Computed values

At the WC level, ZrTiSi2O8 (I-4m2) shows an energy of mixing from ZrSiO4 and TiSiO4 in the I41/amd structure of 21.91 meV/atom.